Simulation summary

SevenNet-l3i5 (machine-learned potential) run on MoFeB₂ (molybdenum iron boride) (space group Pmc2₁) finished: volume = 9.4 Å³ per atom